Computed values

InGeP (R3m)
functional: GGA-PBEsol
a-axis lattice constant: 3.580 angstrom
unit cell dimension c: 17.87 angstrom
crystal density: 5.488 g/cc
nearest-neighbor distance averaged over all atoms: 2.620 angstrom

ZnBeTe2 (P-4m2), biaxially strained by +1.5% in the (001) plane
functional: GGA-PBEsol
a-axis lattice constant: 4.181 angstrom
unit cell dimension c: 5.792 angstrom
crystal density: 5.406 g/cc
nearest-neighbor distance averaged over all atoms: 2.510 angstrom
d_min(Be–first shell): 2.475 angstrom
maximum first-shell Be–neighbour separation r_max: 2.475 angstrom